Computed values

Within r2SCAN+rVV10, the band of the rock of CH3 bonded to N (the 2nd highest in wavenumber of 3 such; 2 modes per cell) at the reacting site before the step O-Hf(C5H5)(NMe2)2* → O-HfH(C5H5)(NMe2)* + MeN=CH2 (earlier: HfCp(NMe2)3 binds at O-H and loses NMe2 as HNMe2) on α-cristobalite SiO2(101) surface with 4.9 single silanol groups per nm² (1.6 nm² cell) is found to have a weight of the assigned motion in the band of 76 %.
Within r2SCAN+rVV10, the band of the bend of NH bonded to two Si (mixed with the torsion of OH bonded to Si; bend of OH bonded to Si; the lower in wavenumber of 2 such; 9 modes per cell) on β-Si3N4(0001) with 6.0 OH/nm² and 6.0 NH/nm² (1.5 nm² cell) is found to have a weight of the assigned motion in the band of 72 %.
Within r2SCAN+rVV10, the band of the umbrella of CH3 bonded to C (mixed with the wag of CH2 bonded to C and N; 3 modes per cell) at the reacting site after the step O-H* + Hf(NEtMe)4 → O-Hf(NEtMe)3* + HNEtMe on silicon (100)-(2×1) surface with one OH group and one hydrogen atom per dimer and the groups lined up on one side of the row (1.2 nm² cell) (remark: the product may have lower forms) is found to have a weight of the assigned motion in the band of 65 %.
Within r2SCAN+rVV10, the band of the bend of OH bonded to two Al and Mo (mixed with the bend of OH bonded to two Al; the 4th highest in wavenumber of 4 such; one mode per cell) at the reacting site after the step O-H* + MoOCl4 → O-MoOCl3* + HCl on hydroxylated α-Al2O3(0001) surface with 15.3 bridging OH groups per nm² (1.4 nm² cell) (remark: the product may have lower forms; less sure, as it couples to atoms that were held) is found to have a weight of the assigned motion in the band of 47 %.